Computed values

With rev-vdW-DF2, we obtain for the reaction Ni(Cp)* + H* → Ni* + CpH* on Si-terminated NiSi2(111) (remark: this method missed its lab check; the saddle is only one stage's, and another may be higher; DFT didn't follow the whole path) an activation barrier from the separately adsorbed reactants of 1.34 eV.
With optB88-vdW//rev-vdW-DF2, we obtain for the reaction Ru(chd)(CO)3* + O* → Ru(chd)(CO)2* + CO2* on Ru(0001) (chd: 1,3-cyclohexadiene) (remark: the same calculation in rev-vdW-DF2 missed its lab check; only an estimate, as no saddle converged) an activation barrier from the separately adsorbed reactants of 1.44 eV.